First-principles data

crystal & symmetry & case & functional & remark & result \\
\hline
Ta2V3Os & R-3m & (01-15) surface & r2SCAN & - & work function φ 4.22 eV \\
Li$_{12}$Cd$_6$In & #148 & (0001) facet & r2SCAN & - & non-dissociative H$_2$O adsorption energy with the r2SCAN functional -0.81 eV \\
CsTmZnTe$_3$ & #63 & - & HSE06 & 4f levels left out & theoretical direct band gap 2.11 eV; theoretical energy gap including spin-orbit interaction 1.85 eV \\
HfMoAl & #63 & (112) facet & r2SCAN & - & surface energy per unit area 2.32 J/m² \\